stannite CuZn₂InSe₄, light: 638, lifetime: 1, gap: HSE06, bands: semilocal, hole mobility: 5.7 by a device simulation on DFT inputs (remark: with an input set by hand) -> μp in the cell 5.7 cm2/V·s